With HSE06-D3//r2SCAN+rVV10, we obtain for BuSH adsorbed on amorphous SiO2 with 4.1 OH per nm² (intact molecule, surface coverage 0.69 nm^-2) (remark: the same calculation in r2SCAN+rVV10 missed its lab check; one small patch, and a learned potential made the glass; the surface is metastable, as it has a lower form) an adsorption energy (negative if bound) of -1.03 eV.
With r2SCAN meta-GGA, we obtain for BaAu2Sb2 in P21/m (relaxed using the r2SCAN functional, b the shortest axis and c the longest) (remark: without dispersion, so weakly bound layers or chains may lie too far apart) a mean Fermi velocity of 7.30 ×10⁵ m/s.
With r2SCAN-D4//ωB97X-D3(BJ), we obtain for gaseous ZrH3 (name: zirconium trihydride) (remark: not checked against measurements; a ground state's spin is unsure) an adiabatic electron affinity of 0.82 eV and an anion vertical detachment energy of 0.93 eV.
With r2SCAN ΔSCF on r2SCAN+rVV10 geometries, we obtain for a Cl atom (bonded to Ru of the surface; one of 3 alike) of reacted SnCl4 (split into Cl3Sn (on O and Ru) and Cl (on Ru)) on Ru(0001) with a quarter monolayer of atomic oxygen adsorbed at hcp hollows in a (2×2) arrangement (coverage 0.99 × 10¹⁴ cm⁻²) (remark: not checked against measurements; other products may be lower) a core-level Cl 2p3/2 binding-energy shift (relative to Cl bonded to Sn in gaseous SnCl4, after adding the adsorbate-free surface's work function) of -3.14 eV, an initial-state part of the Cl 2p3/2 shift (relative to Cl bonded to Sn in gaseous SnCl4, after adding the adsorbate-free surface's work function) of -0.47 eV and a final-state (screening) part of the Cl 2p3/2 shift (relative to Cl bonded to Sn in gaseous SnCl4, after adding the adsorbate-free surface's work function) of -2.67 eV.
With optB88-vdW//rev-vdW-DF2, we obtain for the elementary step CH2OH* → HCHO* + H* on the Si-terminated (011) surface of MnP-type RhSi (axes b < a < c) (remark: not checked against measurements) a reaction energy (each species adsorbed separately) of -0.47 eV.
Calculations on the reaction AlH3Br* → AlH2Br* + H* on Mo(110) with harmonic transition-state theory on RPBE//rev-vdW-DF2 yield a log10 of the backward rate constant in s⁻¹ (300 °C, per site at unit coverages) of 8.7.
With ωB97X-D3(BJ), we obtain for gaseous Ti(MeCp)Cl3⁺ (doublet, cation of: trichloro(methylcyclopentadienyl)titanium) a Hirshfeld charge on the Ti atom of 0.40 e, a Hirshfeld charge on the methylcyclopentadienyl ligand of 0.75 e, a least positive Hirshfeld charge on one Cl atom of -0.06 e, a most positive Hirshfeld charge on one Cl atom of -0.02 e, a Hirshfeld spin population on the Ti atom of 0.07 and a Hirshfeld spin population on the methylcyclopentadienyl ligand of 0.79.
Calculations on an In atom (bonded to 5 O; to 6 O without the defect; 2.70 Å from the defect) at interstitial H (charge -1; as a hydroxyl; nearest metals In at 2.5 Å, In at 2.6 Å, In at 2.6 Å, In at 2.7 Å and Zn at 3.4 Å) in amorphous In-Ga-Zn-O (In:Ga:Zn = 5:1:3) with r2SCAN meta-GGA (remark: such values missed their lab check, which had only other elements; a learned potential made the glass; it may ionize in a larger cell; metals trap two of the electrons, and in HSE06 such forms are almost never as stable as charge +1; includes a lasting rearrangement of the glass) yield a quadrupole coupling C_Q of ¹¹⁵In of 190 MHz and a field-gradient asymmetry η of 0.49.
Calculations on a Ga_i center in cubic diamond (C) (lowest-energy structure on the migration pathway) with r2SCAN meta-GGA (remark: a rival form or path lies close; this method missed its lab check) yield a relaxation volume (charge +1, Fermi level at the valence band top) of 20.5 Å³ and a relaxation volume (charge +1, Fermi level at the conduction band bottom) of 21.3 Å³.
Calculations on an As_O center in normal spinel MgAl2O4 with DD-RSH-CAM (remark: a further charge may be stable; this method missed its lab check) yield a highest stable charge of 3 e and a lowest stable charge of -1 e.
Calculations on a V_Si center in zircon-type HfSiO4 (overall spin moment 1 μB when the defect charge is -3, 0 μB when it is -4, metastable arrangement when it is -4) with HISS (remark: one charge is never the lowest (negative U)) yield a mass-weighted displacement ΔQ between the charge states (-3/-4) of 4.65 amu^½ Å and a largest displacement of an atom between the charge states (-3/-4) of 0.28 Å.
Calculations on the band of the torsion of OH2 bonded to Hf (3 modes per cell) on hydroxylated monoclinic HfO2(-111), with 2.3 terminal OH, 2.3 bridging OH and 2.3 H2O per nm² (1.3 nm² cell) with r2SCAN+rVV10 yield a share of the named motion in the band of 76 %.
With r2SCAN meta-GGA, we obtain for an O atom (bonded to 3 In; 2.94 Å from the defect) at interstitial H (charge -1; as a hydroxyl; nearest metals In at 2.5 Å, In at 2.6 Å, In at 2.6 Å, In at 2.7 Å and In at 3.0 Å) in amorphous indium-zinc oxide (5:1 In:Zn) (remark: such values missed their lab check; a learned potential made the glass; it may ionize in a larger cell; metals trap two of the electrons, and in HSE06 such forms are almost never as stable as charge +1; includes a lasting rearrangement of the glass) a quadrupole coupling C_Q of ¹⁷O of 5.06 MHz and a field-gradient asymmetry η of 0.18.
With B2GP-PLYP-D3(BJ)//ωB97X-D3(BJ), we obtain for the gas-phase dissociative electron attachment e⁻ + SnH3(SiMe3) → SnH3 + SiMe3⁻ (remark: not checked against measurements) a thermochemical threshold energy at 0 K of 2.22 eV.
With HSE06+rVV10 on r2SCAN+rVV10 geometries, we obtain for lone palladium adatom on suspended monolayer 1H-MoSe2 with one oxygen dopant replacing an Se atom of the upper face (remark: not checked against measurements) a barrier to pass through the sheet from where it lands (from above) of 3.23 eV and a barrier to pass through the sheet from where it lands (from below) of 3.44 eV.
With transition-state theory on rev-vdW-DF2//r2SCAN+rVV10, we obtain for the reaction WF6 → WF5* + F* (dissociative adsorption) on bare (10-10) surface of wurtzite ZnO (1.34 nm² supercell) (remark: r2SCAN+rVV10 missed its lab check on barriers) a log10 of the rate constant of crossing the barrier in s⁻¹ (from the adsorbed state, 100 °C) of 9.9, a log10 of the rate constant of crossing the barrier in s⁻¹ (from the adsorbed state, 200 °C) of 10.6, a log10 of the rate constant of crossing the barrier in s⁻¹ (from the adsorbed state, 300 °C) of 11.0 and a log10 of the rate constant of crossing the barrier in s⁻¹ (from the adsorbed state, 400 °C) of 11.3.
Calculations on H_O (one H on an O site) in amorphous In2O3 with DD-PBE0 (remark: a learned potential made the glass; not checked against measurements; in r2SCAN it would probably ionise first at most sites) yield a standard deviation over sites of the lowest single-hop barrier (charge +1, H moves among the metals) of 0.61 eV.
Calculations on wurtzite GaN with 4.17% Li and 8.33% Zr on the cation sublattice (fully relaxed, one Ga42Zr4Li2N48 SQS, uniform switching through the layered hexagonal (P6_3/mmc) structure) with r2SCAN+rVV10 yield a mean travel of the anions relative to the cations of 1.260 Å and an effective charge of an anion over its travel of -2.97 e.
Calculations on an F atom (bonded to W) of intact adsorbed WF6 on hydroxylated α-Al2O3(0001) termination with 15.3 μ-OH/nm² (coverage 0.73 × 10¹⁴ cm⁻²) with r2SCAN on r2SCAN+rVV10 geometries (remark: a bond of the surface opens; less sure, as electrons probably drifted into a level that the hole pulls down) yield a Bader charge of F (with the core hole, counting its charge) of 0.07 e and an adsorbate's gain of Bader electrons with the core hole (which overstates the charge transfer) of 0.35.
With LAK ΔSCF on r2SCAN geometries, we obtain for an O atom (of a hydroxyl; neighbours Ga at 1.93 Å (which has 5 O), Zn at 1.93 Å (4 O); H at 0.966 Å; 0.97 Å from the defect) at interstitial H (charge -1; as a hydroxyl; nearest metals Zn at 2.4 Å, Ga at 2.4 Å, Zn at 2.6 Å, Ga at 2.9 Å and Zn at 3.2 Å) in amorphous In-Ga-Zn oxide (In:Ga:Zn = 1:3:6) (remark: a learned potential made the glass; it may ionize in a larger cell; metals trap two of the electrons, and in HSE06 such forms are almost never as stable as charge +1; without the cell's charged background, about 0.2 eV higher per unit of positive charge) a core-level O 1s binding-energy shift (relative to its element's mean in the defect-free film) of 1.40 eV.
Calculations on a Ga atom (bonded to 4 O; 2.39 Å from the defect) at interstitial H (charge -1; as a hydroxyl; nearest metals Ga at 2.4 Å, In at 2.8 Å, In at 3.0 Å, In at 3.1 Å and In at 3.1 Å) in amorphous In-Ga-Zn-O (In:Ga:Zn = 10:1:1) with HSE06 on r2SCAN geometries (remark: such values missed their lab check; a learned potential made the glass; metals trap two of the electrons, and in HSE06 such forms are almost never as stable as charge +1; includes a lasting rearrangement of the glass) yield a quadrupole coupling C_Q of ⁷¹Ga of 12.4 MHz.
With r2SCAN meta-GGA, we obtain for a Ga atom (bonded to 4 O; 3.99 Å from the defect) at an O vacancy holding two H (charge +2; as one H on metal and a hydroxyl; the missing O was bonded to 3 In and 1 Ga; nearest metals Ga at 1.9 Å, In at 2.3 Å, In at 2.4 Å, In at 2.6 Å and In at 3.5 Å) in amorphous InGaZnO4 with a low mass density of 5.53 g cm⁻³ (remark: not checked against measurements; a learned potential made the glass; includes a lasting rearrangement of the glass; without the cell's charged background, about 0.2 eV higher per unit of positive charge; with the core hole its sign may differ) an initial-state Ga 1s binding-energy shift (relative to its element's mean in the defect-free film) of 0.07 eV and an initial-state Ga 1s binding-energy shift (relative to the same atom without the defect) of 0.12 eV.
Calculations on an isolated pair of neutral N and Kr atoms (lowest electronic state found, the interaction energy over the bare nuclei's repulsion) with scalar-relativistic r2SCAN (remark: not checked against measurements) yield a screening function (0.125 Å apart) of 0.406, a screening function (0.15 Å apart) of 0.351, a screening function (0.2 Å apart) of 0.270, a screening function (0.25 Å apart) of 0.218, a screening function (0.3 Å apart) of 0.176 and a screening function (0.35 Å apart) of 0.141.
With LAK on r2SCAN geometries, we obtain for an O atom (bonded to 2 Ga and 1 Zn at 1.85 to 1.99 Å) in amorphous gallium-zinc oxide (1:1 Ga:Zn) (defect-free, melt-quenched sample 1) (remark: such values missed their lab check; a learned potential made the glass) a quadrupole coupling C_Q of ¹⁷O of -4.74 MHz.
With r2SCAN-D4//ωB97X-D3(BJ), we obtain for the gas-phase ion-pair formation e⁻ + Ga(EtCp)Me2 → Ga(EtCp)Me⁺ + CH3⁻ + e⁻ (remark: not checked against measurements) a thermochemical threshold energy at 0 K of 8.34 eV.
Calculations on formation of a rearranged SnI2⁺ ion via e⁻ + SnHI2 → SnI2⁺ + H + 2e⁻ in the gas phase with PBE0-D3(BJ)//ωB97X-D3(BJ) (remark: not checked against measurements) yield a thermochemical threshold energy at 0 K of 9.82 eV.
With RPBE//rev-vdW-DF2, we obtain for the reaction H2* → 2 H* on Si-terminated Mo3Si(110) (remark: the top lies below the separated reactants or products) an activation barrier from the adsorbed reactant of 0.25 eV and an energy of the transition state relative to the gas-phase reactant of 0.09 eV.
With PBEsol on r2SCAN+rVV10 geometries, we obtain for Hf-for-Zr substitution at the (100)-plane 180° ferroelectric domain wall in o-phase (Pca2_1) ZrO2 (no sign change of the tetragonal X2⁻ mode, polar layers in register, net charge 0, defect at fractional position (0, 0, 0) of the nonpolar parent, wall area 51 Å² per defect, wall migration by the shift-inside path (O stays in its cation tetrahedron)) (remark: not checked against measurements; depends on the cell's width) a barrier for the same area of wall without the defect of 0.198 eV.
Calculations on a Si_In center in InAs (q = +1, no scattering by free electrons or holes) with PBEsol (partly with r2SCAN force constants) + T-matrix and Boltzmann transport (remark: the same calculation in r2SCAN missed its lab check on dopants that give free carriers; the defect's scattering is probably a little low; the host's gap nearly or wholly closes in this functional) yield a lattice thermal conductivity at 300 K (1e17 defects/cm³) of 20.8 W/(m K), a lattice thermal conductivity at 300 K (1e18 defects/cm³) of 20.7 W/(m K), a lattice thermal conductivity at 300 K (1e19 defects/cm³) of 19.7 W/(m K), a lattice thermal conductivity at 300 K (1e20 defects/cm³) of 15.0 W/(m K) and a lattice thermal conductivity at 300 K (1e21 defects/cm³) of 7.46 W/(m K).
Calculations on the model's 21 Hf atoms bonded to seven O in the amorphous HfO2 in a stack of HfO2 (amorphous) between the (0001) faces of two ruthenium electrodes with PBEsol on r2SCAN geometries (remark: atoms' shifts narrowly missed their lab check; one small model of the interface; the stack has a lower, rebuilt form; the shift's zero is unsure by a few tenths of an eV; the frozen core made Hf's shifts 21% too large in test molecules) yield a mean initial-state Hf 4f binding-energy shift (relative to the mean line 3 to 5.5 Å from the metal in the amorphous HfO2) of 0.11 eV, a lowest initial-state Hf 4f binding-energy shift (relative to the mean line 3 to 5.5 Å from the metal in the amorphous HfO2) of -0.46 eV and a highest initial-state Hf 4f binding-energy shift (relative to the mean line 3 to 5.5 Å from the metal in the amorphous HfO2) of 0.72 eV.
With r2SCAN meta-GGA, we obtain for vacant O site in amorphous In–Ga oxide (In:Ga = 2:1) (structure 4, 180 atoms per cell) (remark: a learned potential made the glass; not checked against measurements) a long-range migration barrier from the deepest site (charge +2) of 1.45 eV.
Calculations on an isolated system of one neutral antimony atom and one neutral lutetium atom (in the lowest electronic state located) with scalar-relativistic r2SCAN yield an energy of the next electron configuration found above the lowest (0.4 Å apart) of 0.63 eV, an energy of the next electron configuration found above the lowest (0.45 Å apart) of 0.22 eV, an energy of the next electron configuration found above the lowest (0.5 Å apart) of 0.39 eV, an energy of the next electron configuration found above the lowest (0.6 Å apart) of 0.43 eV, an energy of the next electron configuration found above the lowest (0.7 Å apart) of 0.01 eV and an energy of the next electron configuration found above the lowest (0.8 Å apart) of 0.07 eV.